According to DD-RSH-CAM, interstitial B in Si2ON2 (Cmc21) has a minimum B–O interatomic distance in charge state -3 of 1.44 Å.
At the HSE06//r2SCAN+rVV10 level, HF/m-ZrO₂(-111) at a coverage of 5.3 HF per nm², starting from the clean surface (1.33 nm² cell) (remark: a rebuilt layer, which a real surface needn't reach) shows a valence band maximum of the slab relative to vacuum of -7.63 eV and a conduction band minimum of the slab relative to vacuum of -2.46 eV.